First-principles data

With r2SCAN+rVV10+SOC, we obtain for Pt3TeS3Se2 in P3m1 a density of electronic states g(E) within roughly 0.2 eV on either side of the Fermi level of 0.114 states/eV per atom.
Calculations on Ru3Pt2Ni in P4/mmm with WC yield a density of electronic states g(E) within roughly 0.2 eV on either side of the Fermi level of 1.316 states/eV per atom.
With HSE06 hybrid DFT, we obtain for Ta2WAl3 in R-3m (on the lattice of Hf2WAl3) a density of electronic states g(E) within roughly 0.2 eV on either side of the Fermi level of 0.514 states/eV per atom.
Calculations on CaAg2In in Fm-3m with vdW-DF-cx yield a density of electronic states g(E) within roughly 0.2 eV on either side of the Fermi level of 0.427 states/eV per atom and an avg. Fermi velocity vF of 8.000 10⁵ m/s.
Calculations on Sc2SeS in R-3m with optB88-vdW yield a density of electronic states g(E) within roughly 0.2 eV on either side of the Fermi level of 0.534 states/eV per atom, an avg. Fermi velocity vF of 3.823 10⁵ m/s and a relative total energy (R3m phase taken as zero) of 0.44 meV per atom.
With r2SCAN+rVV10, we obtain for Ge2TeSe4S2 in C2 a density of electronic states g(E) within roughly 0.2 eV on either side of the Fermi level of 0.077 states/eV per atom.
Calculations on W2SiGe in P2/m with N12 yield a density of electronic states g(E) within roughly 0.2 eV on either side of the Fermi level of 0.695 states/eV per atom and an avg. Fermi velocity vF of 6.328 10⁵ m/s.
Calculations on Co3NiRu4 in Im-3m (at the lattice parameters of Co3NiMn4) with r2SCAN meta-GGA yield a density of electronic states g(E) within roughly 0.2 eV on either side of the Fermi level of 1.052 states/eV per atom, a spin polarisation near the Fermi level of 20.29 % and a largest single-site spin moment (m_max) of 1.920 μB.
With mBEEF, we obtain for SbTeO in I4/mmm a density of electronic states g(E) within roughly 0.2 eV on either side of the Fermi level of 0.146 states/eV per atom.
With DFT (PBEsol), we obtain for TbOF in P4/nmm (at the lattice parameters of ErOF) a density of electronic states g(E) within roughly 0.2 eV on either side of the Fermi level of 2.199 states/eV per atom, a spin polarisation near the Fermi level of -99.92 % and a largest single-site spin moment (m_max) of 5.833 μB.
With r2SCAN+D3(BJ), we obtain for HfSnS2Te2 in P3m1 a density of electronic states g(E) within roughly 0.2 eV on either side of the Fermi level of 0.175 states/eV per atom.
Calculations on BaLa2Ga3 in P4/mmm (at the lattice parameters of CaLa2Ga3) with OFR2 yield a density of electronic states g(E) within roughly 0.2 eV on either side of the Fermi level of 0.722 states/eV per atom.
With HSE12, we obtain for SrZn2Ge2 in P-3m1 a density of electronic states g(E) within roughly 0.2 eV on either side of the Fermi level of 0.306 states/eV per atom.
Calculations on MgTi5 in P-6m2 (at 10 GPa) with OFR2 yield a density of electronic states g(E) within roughly 0.2 eV on either side of the Fermi level of 0.893 states/eV per atom.
Calculations on TaZrC2 in Pmmn (at the lattice parameters of TaNbC2) with HSE06 hybrid DFT yield a density of electronic states g(E) within roughly 0.2 eV on either side of the Fermi level of 0.210 states/eV per atom.
With DFT-LDA, we obtain for Zr2LiAu in P4/mmm (on the lattice of Zr2PdAu) a density of electronic states g(E) within roughly 0.2 eV on either side of the Fermi level of 1.020 states/eV per atom and an avg. Fermi velocity vF of 3.929 10⁵ m/s.